DFT results

Al-doped polar orthorhombic HfO2 (Pca2₁) with Al on 6.25% of cation sites and charge-compensating vacancies on 1.56% of O sites, uniform switching with polar-spacer interchange, (001) film, ε_biax = 0%, one quasirandom Hf30Al2O63 cell by GGA-PBEsol (remark: not checked against measurements) => polarization reversal barrier 45.5 meV per formula unit, ΔE between final and initial polarization states, E_final − E_initial, with dopants kept on their original sites 22.0 meV per formula unit, half of the polarisation reversal 2P_s along the c-axis 44.3 μC/cm2